First-principles data

Rh3In4 (R-3m) by r²SCAN (remark: metallic, and in good metals electrons carry most of the heat) => electronic thermal conductivity at 300 K from the Wiedemann–Franz law (PBEsol) 63 W/m-K, B/G 2.52, longitudinal wave speed cL 4.61 km s⁻¹, shear sound velocity 2.34 km s⁻¹, Debye sound velocity vD 2.63 km s⁻¹, Debye temperature 297 K, minimum lattice thermal conductivity 0.74 W/m-K
LiCa2NSe (P4/mmm) by r²SCAN => shortest Li–N bond length 2.00 Å, shortest Ca–N bond length 2.40 Å, shortest Ca–Se bond length 3.13 Å
Ba2AlTeO6 (R-3m) by r²SCAN => theoretical E_gap 2.76 eV
AgAl11O17 (Cmcm) by HSE06 => theoretical Eg^dir 5.06 eV, theoretical Eg (with SOC) 4.93 eV
C2H6ONCl (P21/m) by r2SCAN+rVV10 shifted to the HSE06 gap => direct absorption edge (α = 1 μm⁻¹) 5.92 eV, theoretical absorption onset relative to the band gap 0.16 eV, direct absorption edge (α = 10 μm⁻¹) 5.95 eV, α_direct at λ = 589 nm 0.00 per μm, ideal solar cell efficiency η (thickness L = 0.5 μm, direct absorption) 0.0 %
Y4Mg3Co2 (P2/m) by r²SCAN => volume dependence of the magnetic moment, ∂ln m/∂ln V 1.01, B 46.9 GPa
Na3AgS2 (Ibam) by r²SCAN => Vzz at the Ag nucleus -22.0 ×10²¹ V/m², η of the EFG at Ag 0.18, Vzz at the S nucleus 7.03 ×10²¹ V/m², η of the EFG at S 0.01, size of the S NMR quadrupolar coupling CQ 11.8 MHz, highest NQR transition frequency for S 5.90 MHz
La2Rh2Sn3 (C2/m) by r²SCAN => atomic volume 23.5 Å³/atom
Hf3Ti3NiSb2 (P-62m) by r²SCAN => Hf 5d orbital occupancy per atom 3.3, barycentre of the filled part of the Hf 5d band referenced to the Fermi energy -2.06 eV, Ti 3d orbital occupancy per atom 2.9, barycentre of the filled part of the Ti 3d band referenced to the Fermi energy -1.43 eV, Ni 3d orbital occupancy per atom 8.7, barycentre of the filled part of the Ni 3d band referenced to the Fermi energy -2.64 eV
Ba3Lu2MoO9 (P-3m1) by r2SCAN shifted to the HSE06 gap => real part of the refractive index at 589 nm with the electric field perpendicular to c 2.21, refractive index for 589 nm light polarised parallel to the c-axis 2.22
MgCr7(SO4)12 (P1) by r2SCAN+U => volume dependence of the magnetic moment, ∂ln m/∂ln V 0.01, B 58.5 GPa
BaRu3Ge6 (Cmcm) by r²SCAN => average interband dielectric loss factor ε″ over the 800–2500 nm band 14